DFT results

Q: What does r2SCAN give for AlCuTeSe [No. 9] (evaluated at temperature T = 300 K)?
A: The frequency at which the normalised accumulated lattice thermal conductivity reaches 50% is 32 cm-1 and the frequency at which the normalised accumulated lattice thermal conductivity reaches 90% is 72 cm-1.

Task: estimate the r²SCAN+U result for MoInO₄ [No. 14].
Answer: O rms displacement from equilibrium along a, ⟨u_a²⟩^(1/2), at 298 K 0.080 Å, u_rms(O) along b at 298 K 0.077 Å and rms displacement of O along c at 298 K 0.081 Å

Q: What does r2SCAN give for CuGeSiP₃ [No. 8]?
A: The αV/3 at 1000 K is 7.5 ×10⁻⁶ K⁻¹ and the αV/3 at 1300 K is 7.6 ×10⁻⁶ K⁻¹.

Q: What does r2SCAN give for B2 CdEr?
A: The upper limit of the phonon spectrum is 131 cm-1, the average phonon frequency ⟨ω⟩ is 84 cm-1, the Debye temperature ΘD based on the mean phonon frequency ⟨ω⟩ is 162 K, the width of the widest forbidden frequency range between phonon bands is 0 cm-1, the zero-point vibrational energy is 15.7 meV/atom and the specific heat at constant volume at 298 K is 0.176 J g⁻¹ K⁻¹.

Task: estimate the HSE06 + SOC result for holes in ordered Sr₀.₅Ca₀.₅O₂ [No. 5].
Answer: Seebeck coefficient (1e+18 cm⁻³ doping, 300 K) 581 μV K⁻¹, Seebeck coefficient (1e+19 cm⁻³ doping, 300 K) 384 μV K⁻¹, Seebeck coefficient (1e+20 cm⁻³ doping, 300 K) 196 μV K⁻¹ and Seebeck coefficient (1e+21 cm⁻³ doping, 300 K) 82 μV K⁻¹

Q: What does PBEsol+U give for RuSrO₃ [No. 8]?
A: The highest infrared-active longitudinal optical mode frequency is 732 cm-1.

Task: estimate the r²SCAN+rVV10 result for WBa₂S₅ [No. 107].
Answer: rms displacement of Ba along c at 298 K 0.108 Å, Ba RMS displacement ⊥ c at 298 K 0.125 Å, rms displacement of W along c at 298 K 0.087 Å, W RMS displacement ⊥ c at 298 K 0.105 Å, rms displacement of S along c at 298 K 0.127 Å and S RMS displacement ⊥ c at 298 K 0.112 Å

Q: What does r²SCAN+rVV10 give for orthorhombic GeS [No. 62]?
A: The single-axis rms displacement u_rms (Ge, 0 K) is 0.048 Å and the single-axis rms displacement u_rms (S, 0 K) is 0.054 Å.

Task: estimate the r2SCAN result for BaGe6N8 [Imm2] (remark: signs depend on the cell's orientation).
Answer: second-order NLO tensor element d33 -8.92 pm/V, second-order NLO tensor element d32 3.54 pm/V and second-order NLO tensor element d31 1.48 pm/V

Q: What does r2SCAN give for Heusler SnNi₂Mg?
A: The ħω_p is 6.5 eV, the ⟨v_F²⟩^(1/2) is 0.70 ×10⁶ m/s, the N(EF) for both spins is 0.47 per eV per atom, the electron–phonon coupling constant λ is 0.33, the electron–phonon transport coupling constant λtr is 0.37 and the phonon energy at which the cumulative transport electron-phonon coupling reaches half its total is 13 meV.

In experiments on ZrGe2 (Cmcm), the resistivity is 126 μΩ cm (polycrystal, hot-pressed).
Q: What does r2SCAN give for ZrGe2 [Cmcm]?
A: The resistivity ρ at 300 K is 27 μΩ cm.

Q: What does r²SCAN+rVV10 give for MgCsCl₃ [No. 194] (evaluated at temperature T = 300 K)?
A: The phonon thermal conductivity along the a axis is 0.66 W/m·K, the lattice thermal conductivity along the b axis is 0.66 W/m·K and the c-axis lattice thermal conductivity is 4.0 W/m·K.

Task: estimate the r²SCAN+rVV10 result for BiPdNd [No. 216].
Answer: average phonon frequency ⟨ω⟩ 106 cm-1, Debye temperature ΘD based on the mean phonon frequency ⟨ω⟩ 203 K, width of the widest forbidden frequency range between phonon bands 0 cm-1, zero-point vibrational energy 19.6 meV/atom and specific heat at constant volume at 298 K 0.159 J g⁻¹ K⁻¹

Task: estimate the r²SCAN + SOC result for n-type carriers in K₂ZnCr₄O₁₄·2H₂O [No. 2] (remark: The electrons are so heavy that they may hop rather than move in bands, which the calculation assumes).
Answer: Seebeck coefficient (1e+18 cm⁻³ doping, 300 K) -701 μV K⁻¹, Seebeck coefficient (1e+19 cm⁻³ doping, 300 K) -502 μV K⁻¹, Seebeck coefficient (1e+20 cm⁻³ doping, 300 K) -304 μV K⁻¹ and Seebeck coefficient (1e+21 cm⁻³ doping, 300 K) -109 μV K⁻¹

Q: What does r²SCAN+U give for BaNiSe₂O₈ [No. 148]?
A: The distance to the convex hull is 21 meV/atom and the calculated density is 4.90 g/cm^3.

Task: estimate the r2SCAN result for IrSr₂O₄ [No. 142] (evaluated at temperature T = 300 K).
Answer: frequency at which the normalised accumulated lattice thermal conductivity reaches 50% 64 cm-1 and frequency at which the normalised accumulated lattice thermal conductivity reaches 90% 184 cm-1